Calculated properties

Compound; Case; Theory; Remark; Spin-up minus spin-down s-electron count in the atomic PAW sphere [electrons]; p-projected spin density integrated over the atomic PAW sphere [electrons]; d spin density integrated over the atom's PAW sphere [electrons]
a-InGaZnO4 at a low density of 4.75 g/cm³; "Zn atom (neighbours O at 1.79, 1.82 and 2.27 Å; nearest metal Zn at 2.90 Å; 2.9 Å from the defect) at an O vacancy (charge +1; the missing O was bonded to 1 In, 1 Ga and 2 Zn; nearest metals Zn at 2.1 Å, Ga at 2.2 Å, In at 2.4 Å, Zn at 2.9 Å and Zn at 2.9 Å)"; LAK on r2SCAN geometries; "a learned potential made the glass; this form is never the stable one in HSE06"; -0.007; 0.000; 0.017